Computed values

| formula | method | result |
|---|---|---|
| intralayer H interstitial in free-standing monolayer 2H-WSe2 | r²SCAN+rVV10 | most stable charge with Fermi level in mid gap 1 e |
| P_S–V_S complex with both defects in the same S plane of free-standing monolayer 2H-MoS2 | dielectric-dependent range-separated hybrid r²SCAN | most stable charge with Fermi level in mid gap -1 e; highest stable charge 1 e; lowest stable charge -1 e |